ZnMn2O6 in P-31m
functional: r²SCAN+U
modulus of rigidity: 42.6 GPa
Young modulus: 117 GPa
A^U: 4.5

ZrCrB in P4/nmm
functional: r2SCAN
modulus of rigidity: 82.7 GPa
A^U: 4.8

Sc2Co2Cu in P4/mbm
functional: r2SCAN
modulus of rigidity: 31.2 GPa
Young modulus: 84.6 GPa
A^U: 0.92

MgCoFeO4 in P4_122
functional: r²SCAN+U
modulus of rigidity: 84.7 GPa
Young modulus: 222 GPa
Poisson ratio (ν): 0.31
ρ: 4.87 g cm⁻³
K: 194 GPa
A^U: 0.25